Simulation summary

Q: What does r2SCAN+U give for Bi2 Mn1 O6 Sc1 (No. 15)?
A: The modulus of rigidity is 60.8 GPa, the modulus of elasticity is 151 GPa, the Poisson's ratio is 0.24, the ρ is 7.80 g/cm3, the bulk modulus (K) is 90.3 GPa and the universal elastic anisotropy index is 0.43.

Q: What does DFT-r2SCAN give for Al3 Pd1 Sr1 (No. 107)?
A: The modulus of rigidity is 38.6 GPa, the modulus of elasticity is 98.6 GPa, the Poisson's ratio is 0.28, the ρ is 4.37 g/cm3, the bulk modulus (K) is 73.3 GPa and the universal elastic anisotropy index is 0.34.

Q: What does r2SCAN+rVV10 give for C14H6K2O18Tb2 (P-1)?
A: The modulus of rigidity is 15.9 GPa, the modulus of elasticity is 41.7 GPa, the Poisson's ratio is 0.31, the ρ is 2.97 g/cm3, the bulk modulus (K) is 34.1 GPa and the universal elastic anisotropy index is 3.2.

Task: estimate the r2SCAN+U result for Ba3 Fe2 Ir1 O9 (No. 186).
Answer: modulus of rigidity 61.7 GPa, modulus of elasticity 159 GPa, Poisson's ratio 0.29, ρ 7.03 g/cm3, bulk modulus (K) 126 GPa and universal elastic anisotropy index 0.28

Q: What does DFT-r2SCAN give for Ge3 Nb4 V1 (No. 140)?
A: The modulus of rigidity is 107 GPa, the modulus of elasticity is 270 GPa, the Poisson's ratio is 0.26, the ρ is 8.29 g/cm3, the bulk modulus (K) is 184 GPa and the universal elastic anisotropy index is 0.15.

Task: estimate the DFT-r2SCAN result for V4InAlC2 (P-6m2).
Answer: modulus of rigidity 126 GPa, modulus of elasticity 304 GPa, Poisson's ratio 0.21, ρ 6.11 g/cm3, bulk modulus (K) 174 GPa and universal elastic anisotropy index 0.05

Q: What does DFT-r2SCAN give for Al3 Ir2 Ni1 Sc1 Zr2 (No. 38)?
A: The modulus of rigidity is 56.0 GPa, the modulus of elasticity is 150 GPa, the Poisson's ratio is 0.34, the ρ is 8.29 g/cm3, the bulk modulus (K) is 155 GPa and the universal elastic anisotropy index is 2.4.

Q: What does DFT-r2SCAN give for Ge3 Ti1 Y1 (No. 194)?
A: The modulus of rigidity is 56.1 GPa, the modulus of elasticity is 142 GPa, the Poisson's ratio is 0.27, the ρ is 6.11 g/cm3, the bulk modulus (K) is 101 GPa and the universal elastic anisotropy index is 0.04.

Task: estimate the r2SCAN+rVV10 result for BaInP (Pnma).
Answer: modulus of rigidity 28.3 GPa, modulus of elasticity 70.1 GPa, Poisson's ratio 0.24, ρ 5.24 g/cm3, bulk modulus (K) 44.4 GPa and universal elastic anisotropy index 0.06

Q: What does DFT-r2SCAN give for Nb4Fe2N (Fd-3m)?
A: The modulus of rigidity is 110 GPa, the modulus of elasticity is 281 GPa, the Poisson's ratio is 0.28, the ρ is 8.28 g/cm3, the bulk modulus (K) is 211 GPa and the universal elastic anisotropy index is 0.01.

Q: What does r2SCAN+U give for K2SrNi(NO2)6 (Fm-3)?
A: The modulus of rigidity is 18.7 GPa, the modulus of elasticity is 48.3 GPa, the Poisson's ratio is 0.29, the ρ is 2.89 g/cm3, the bulk modulus (K) is 38.1 GPa and the universal elastic anisotropy index is 1.5.

Q: What does DFT-r2SCAN give for Fe1 Ni1 Zr6 (No. 38)?
A: The modulus of rigidity is 32.2 GPa, the modulus of elasticity is 87.2 GPa, the Poisson's ratio is 0.35, the ρ is 6.84 g/cm3, the bulk modulus (K) is 99.4 GPa and the universal elastic anisotropy index is 0.42.

Q: What does DFT-r2SCAN give for F1 O4 Rb1 S1 (No. 2)?
A: The modulus of rigidity is 10.4 GPa, the modulus of elasticity is 26.4 GPa, the Poisson's ratio is 0.26, the ρ is 3.08 g/cm3, the bulk modulus (K) is 17.9 GPa and the universal elastic anisotropy index is 0.49.

Q: What does DFT-r2SCAN give for Ni5GaB (P4/mmm)?
A: The modulus of rigidity is 81.2 GPa, the modulus of elasticity is 217 GPa, the Poisson's ratio is 0.33, the ρ is 8.59 g/cm3, the bulk modulus (K) is 218 GPa and the universal elastic anisotropy index is 1.1.

Q: What does DFT-r2SCAN give for Nb2WSi6 (C222)?
A: The modulus of rigidity is 159 GPa, the modulus of elasticity is 377 GPa, the Poisson's ratio is 0.19, the ρ is 7.03 g/cm3, the bulk modulus (K) is 198 GPa and the universal elastic anisotropy index is 0.04.

Q: What does DFT-r2SCAN give for Hf3 Pt3 Sb4 (No. 220)?
A: The modulus of rigidity is 53.7 GPa, the modulus of elasticity is 143 GPa, the Poisson's ratio is 0.33, the ρ is 12.8 g/cm3, the bulk modulus (K) is 142 GPa and the universal elastic anisotropy index is 0.10.